First-principles data

PBEsol ΔSCF on r2SCAN+rVV10 geometries run on α-cristobalite SiO2(101) surface with 4.9 single silanol groups per nm², N atom (in a molecule with no bond to the surface; bonded to 2 C and Mo; one of 4 alike) of intact adsorbed Mo(NMe2)4, surface concentration Γ = 0.61 nm⁻² (remark: not checked against measurements) finished: core-level N 1s binding-energy shift relative to N bonded to 2 C and Mo in gaseous Mo(NMe2)4 = 0.05 eV